First-principles data

compound  symmetry  case  theory  result
CsSbF4(100) slab  C2  11.3 Å thick film  HSE03  ionization energy 7.42 eV
Pt3PdSi8  C2/m  -  MACE-MPA-0 (machine-learned potential)  shear modulus (Hill average) 59.62 GPa; Young's modulus (Hill average) 159.7 GPa; highest zone-centre vibration of the computed cell 412.4 cm⁻¹; energy of mixing from PtSi2 and PdSi2 in the Pnnm structure 0.763 meV/atom; Poisson's ratio (Hill average) 0.339; longitudinal speed of sound in a polycrystal 5.610 km/s
Rh2Si  Pnma  tin replacing silicon, substituted fraction x = 1/8  AM05  density of states within about 0.4 eV of the Fermi level 0.689 states/eV per atom
InAl4P4As  R3m  -  DFT (PBEsol)  formation energy -0.46 eV per atom